DFT results

formation of the InH2⁺/Cl⁻ ion pair in electron collisions with free InH2Cl molecules / CCSD(T)//ωB97X-D3(BJ) (remark: not checked against measurements) / thermochemical threshold at 0 K 7.35 eV
W-doped 180° (010) domain wall (W on the Hf site) in the polar orthorhombic Pca2_1 phase of HfO2, defect of charge +2 at (0, 0, 0) in paraelectric parent coordinates, one per 53 Å² of wall, tetragonal pattern unreversed, polar layers unshifted / r2SCAN on r2SCAN+rVV10 geometries (remark: not checked against measurements; uncorrected for its images' field, which can attract the wall) / defect–domain-wall binding energy (positive = attractive) 0.657 eV / magnitude of the defect energy difference between the two domains 0.001 eV
a-InGaO (In:Ga = 3:1), In atom (bonded to 6 O; 3.66 Å from the defect) at an O vacancy holding one H (charge +1; as H on metal; the missing O was bonded to 2 In and 1 Ga; nearest metals Ga at 1.8 Å, In at 2.6 Å, In at 2.6 Å, Ga at 2.9 Å and In at 3.6 Å) / HSE06 on r2SCAN geometries (remark: such values missed their lab check, which had only other elements; a learned potential made the glass) / C_Q(¹¹⁵In) -103 MHz
gas-phase reaction VOBr3 → VOBr2 + Br / r2SCAN-D4//PBE0-D3(BJ) / bond dissociation enthalpy at 298 K 295.2 kJ/mol
diamond cubic Si (space group Fd-3m), Ag on Si's site, charge 0, spin 1/2, about Cs symmetry, nucleus: Si with 4 Si at 2.34 to 2.36 Å, 6.73 Å from the atom with the most spin, mean of 3 alike / r2SCAN on HSE06 geometries (remark: not the lowest state that a search found; not HSE06's ground state; may be spin-contaminated; sensitive to the k-mesh) / Voronoi spin population of the atom -0.028 electrons
beta-trisilicon tetranitride, V_{Si}–H_{i} complex, charge -3, atom: N with 2 Si at 1.62 Å, 1.9 Å from the defect / r2SCAN ΔSCF (remark: such values missed their lab check) / N 1s binding energy shift with respect to the corresponding site in the pristine bulk -4.02 eV / N 1s core-level shift with respect to the site-averaged pristine bulk value -3.92 eV / initial-state contribution to the N 1s core-level shift relative to the same site in the perfect crystal -3.87 eV / final-state term of the N 1s CLS (referenced to the equivalent site in the defect-free bulk) -0.15 eV
gaseous GeCl3(NSi2H6), name: trichloro(disilylamino)germane / PBE0-D3(BJ)//ωB97X-D3(BJ) (remark: not checked against measurements) / VIE 9.85 eV / adiabatic IP 9.28 eV / vertical electron affinity (VEA) 0.33 eV / electron affinity (adiabatic) 1.73 eV / VDE (anion) 3.54 eV
2H-moly disulfide, B_{i} center / HSE06 (remark: a lower state may be missing; a further charge may be stable; this method missed its lab check) / lowest stable charge state -1 e